Computed values

crystal & symmetry & system & theory & remark & result \\
\hline
In$_{2}$Sc$_{2}$YN$_{5}$ & R3m, No. 160 & neutral scandium-on-indium antisite (site 1 of 2), supercell size: 30 atoms & DFT-LDA & - & theoretical widest DOS gap near the Fermi level E$_{F}$ 0.716 eV; theoretical ε(lowest unoccupied) − ε(highest occupied) 0.716 eV \\
TaWC2 & Pmm2 & neutral W-on-Ta antisite, 32-atom cell, from the pure elements & SevenNet-l3i5 (machine-learned potential) & - & energy of formation -0.13 eV \\
W3S5Se & - & neutral W vacancy (next to 5 S and 1 Se) in a sheet, 27-atom cell & HSE06 hybrid DFT & doubtful & VBM depth below vacuum 5.65 eV \\
ordered Sb$_{2}$Se$_{0.5}$Te$_{2.5}$(010) slab & Cm, No. 8 & d$_{slab}$ = 8.5 Å & PET-OMat-S (machine-learned potential) & - & surface energy σ 0.18 J m-2 \\
PbPt(10-10) slab & P6$_{3}$/mmc, No. 194 & d$_{slab}$ = 11.2 Å & GGA-PBE & - & DOS within ~0.2 eV of E$_{F}$ 0.456 states/eV per atom \\
ordered InP$_{0.5}$Sb$_{0.5}$(11-20) slab & P3m1, No. 156 & d$_{slab}$ = 8.7 Å & r2SCAN meta-GGA & doubtful: it includes the strain energy of another functional's geometry & surface energy σ 0.38 J m-2 \\
HgPbSe$_{2}$ & R3m, No. 160 & - & PBEsol+D3 & doubtful: it includes the strain energy of another functional's geometry & E$_{f}$ -0.14 eV per atom \\
GeSb2S2Te2 & R3m & - & HSEsol & - & theoretical direct band gap 0.387 eV \\
GdN(110) slab & Fm-3m, No. 225 & d$_{slab}$ = 8.7 Å & GGA-PBEsol & - & DOS within ~0.2 eV of E$_{F}$ 0.159 states/eV per atom; near-E$_{F}$ spin polarization 85.13 %; largest single-site spin moment (m$_{max}$) 6.852 Bohr magnetons \\
TaAlO$_{4}$(100) slab & C2/m, No. 12 & d$_{slab}$ = 17.4 Å & GGA-PBEsol & - & E$_{vac}$ − E$_{CBM}$ 3.95 eV \\
ordered W$_{0.5}$Mo$_{0.5}$ & Cmme, No. 67 & - & GGA-PBE & - & DOS within ~0.2 eV of E$_{F}$ 0.556 states/eV per atom; mean carrier speed at the Fermi energy 7.379 10⁵ m/s \\
ordered ZnSe$_{0.5}$Te$_{0.5}$(11-20) slab & R3m, No. 160 & d$_{slab}$ = 6.3 Å & HSE06@PBE & - & VBM depth below vacuum 6.02 eV \\
β-MgCl2 & P-3m1 & sheet, 4 layers & PBE0@PBE & - & E$_{vac}$ − E$_{CBM}$ 1.59 eV \\
monoclinic Y$_{2}$O$_{3}$ & C2/m, No. 12 & neutral oxygen monovacancy (site 3 of 5), 30-atom supercell, O-rich conditions & MACE-MPA-0 (machine-learned potential) & - & energy of formation 6.47 eV \\
ordered Rb$_{0.5}$K$_{0.5}$Cl & P4/mmm, No. 123 & strontium substituting for potassium, 1 out of 8 & PBE+D3(BJ) & doubtful: the moment doesn't fit the electron count, so bands are partly filled on this k-mesh & theoretical widest DOS gap near the Fermi level E$_{F}$ 5.023 eV; theoretical ε(lowest unoccupied) − ε(highest occupied) 0.000 eV \\
ferroelectric NaNO$_{2}$(100) slab & - & d$_{slab}$ = 3.5 Å & r2SCAN meta-GGA & - & VBM depth below vacuum 6.07 eV \\